r2SCAN meta-GGA gives LaRh<sub>2</sub>SnGe [#129] a Fermi-level density of states g(E<sub>F</sub>) in the presence of SOC of 0.58 per eV per atom.

r2SCAN meta-GGA predicts that Mg<sub>3</sub>Au<sub>2</sub>Zn<sub>2</sub> [#65] has a Fermi-level density of states g(E<sub>F</sub>) in the presence of SOC of 0.28 per eV per atom.

r2SCAN meta-GGA predicts that HfZrFeCu [#216] has a Fermi-level density of states g(E<sub>F</sub>) in the presence of SOC of 0.72 per eV per atom and an atomisation energy per atom including spin-orbit effects of 5.13 eV per atom.

r2SCAN meta-GGA predicts that La<sub>8</sub>Ge<sub>5</sub>Bi [#82] has a Fermi-level density of states g(E<sub>F</sub>) in the presence of SOC of 0.62 per eV per atom.

r2SCAN+rVV10 gives Y<sub>3</sub>FeTe [#11] a Fermi-level density of states g(E<sub>F</sub>) in the presence of SOC of 0.72 per eV per atom.

r2SCAN+rVV10 gives BaAgVTe<sub>3</sub> [#11] a Fermi-level density of states g(E<sub>F</sub>) in the presence of SOC of 0.40 per eV per atom.

r2SCAN meta-GGA predicts that Sc6PtP2S3 [C2/m] has a Fermi-level density of states g(E<sub>F</sub>) in the presence of SOC of 0.50 per eV per atom and an atomisation energy per atom including spin-orbit effects of 5.55 eV per atom.

r2SCAN+rVV10 gives Y<sub>4</sub>Te<sub>3</sub> [#220] a Fermi-level density of states g(E<sub>F</sub>) in the presence of SOC of 0.26 per eV per atom.

r2SCAN meta-GGA predicts that Ca<sub>3</sub>PdAu<sub>2</sub>Sn<sub>3</sub> [#189] has a Fermi-level density of states g(E<sub>F</sub>) in the presence of SOC of 0.54 per eV per atom.

r2SCAN+rVV10 predicts that Sc<sub>5</sub>In<sub>2</sub>Bi<sub>2</sub> [#64] has a Fermi-level density of states g(E<sub>F</sub>) in the presence of SOC of 0.53 per eV per atom.

r2SCAN meta-GGA gives LaSnH [#63] a Fermi-level density of states g(E<sub>F</sub>) in the presence of SOC of 0.23 per eV per atom.

r2SCAN meta-GGA gives MnNi<sub>2</sub>Pt [#119] a Fermi-level density of states g(E<sub>F</sub>) in the presence of SOC of 1.13 per eV per atom and an atomisation energy per atom including spin-orbit effects of 4.67 eV per atom.

r2SCAN meta-GGA gives Mg<sub>4</sub>Ga<sub>2</sub>Bi [#119] a Fermi-level density of states g(E<sub>F</sub>) in the presence of SOC of 0.23 per eV per atom.

r2SCAN meta-GGA gives NaAcCd<sub>2</sub>O<sub>4</sub> [#139] a Fermi-level density of states g(E<sub>F</sub>) in the presence of SOC of 0.009 per eV per atom.

r2SCAN meta-GGA gives ScIrPdAl [#216] a Fermi-level density of states g(E<sub>F</sub>) in the presence of SOC of 0.47 per eV per atom.

r2SCAN meta-GGA gives Ca2RhIrGa [Imm2] a Fermi-level density of states g(E<sub>F</sub>) in the presence of SOC of 0.35 per eV per atom.

r2SCAN+rVV10 gives La3IrAs [Cmcm] a Fermi-level density of states g(E<sub>F</sub>) in the presence of SOC of 0.63 per eV per atom.

r2SCAN meta-GGA predicts that Sc<sub>4</sub>TaRh<sub>5</sub> [#123] has a Fermi-level density of states g(E<sub>F</sub>) in the presence of SOC of 0.53 per eV per atom and an atomisation energy per atom including spin-orbit effects of 5.90 eV per atom.

r2SCAN meta-GGA predicts that Tl<sub>2</sub>Pb<sub>2</sub>OsO<sub>6</sub> [#12] has a Fermi-level density of states g(E<sub>F</sub>) in the presence of SOC of 0.16 per eV per atom.

r2SCAN meta-GGA gives Ba<sub>4</sub>HoPt<sub>3</sub>O<sub>12</sub> [#12] (remark: 4f levels left out) a Fermi-level density of states g(E<sub>F</sub>) in the presence of SOC of 0.39 per eV per atom.

r2SCAN meta-GGA gives HfMn<sub>2</sub>Pt<sub>9</sub> [#123] a Fermi-level density of states g(E<sub>F</sub>) in the presence of SOC of 0.74 per eV per atom and an atomisation energy per atom including spin-orbit effects of 5.60 eV per atom.

r2SCAN+rVV10 gives Ce6US12 [No. 148] a Fermi-level density of states g(E<sub>F</sub>) in the presence of SOC of 1.06 per eV per atom.

r2SCAN meta-GGA gives NiRu<sub>2</sub>Pt<sub>8</sub> [#12] a Fermi-level density of states g(E<sub>F</sub>) in the presence of SOC of 1.15 per eV per atom and an atomisation energy per atom including spin-orbit effects of 5.29 eV per atom.

r2SCAN meta-GGA gives Mg2Au3Al2 [C2/m] a Fermi-level density of states g(E<sub>F</sub>) in the presence of SOC of 0.32 per eV per atom.

r2SCAN meta-GGA gives HfZn<sub>2</sub>Ga [#123] a Fermi-level density of states g(E<sub>F</sub>) in the presence of SOC of 0.26 per eV per atom.

r2SCAN meta-GGA predicts that Cu4Au [C2/m] has a Fermi-level density of states g(E<sub>F</sub>) in the presence of SOC of 0.27 per eV per atom.

r2SCAN meta-GGA predicts that Mg4Ag5Sn [P4/mmm] has a Fermi-level density of states g(E<sub>F</sub>) in the presence of SOC of 0.25 per eV per atom.

r2SCAN meta-GGA predicts that Ba<sub>6</sub>RhPdAu [#163] has a Fermi-level density of states g(E<sub>F</sub>) in the presence of SOC of 0.60 per eV per atom.

r2SCAN meta-GGA gives La<sub>2</sub>YIr [#62] a Fermi-level density of states g(E<sub>F</sub>) in the presence of SOC of 0.87 per eV per atom and an atomisation energy per atom including spin-orbit effects of 5.07 eV per atom.

r2SCAN meta-GGA gives Co<sub>2</sub>RhIr [#99] a Fermi-level density of states g(E<sub>F</sub>) in the presence of SOC of 1.11 per eV per atom and an atomisation energy per atom including spin-orbit effects of 5.18 eV per atom.

r2SCAN meta-GGA gives Sr<sub>3</sub>Os<sub>2</sub>O<sub>9</sub> [#166] a Fermi-level density of states g(E<sub>F</sub>) in the presence of SOC of 0.44 per eV per atom.

r2SCAN meta-GGA predicts that Sc<sub>2</sub>Pt<sub>9</sub>Au [#123] has a Fermi-level density of states g(E<sub>F</sub>) in the presence of SOC of 0.90 per eV per atom.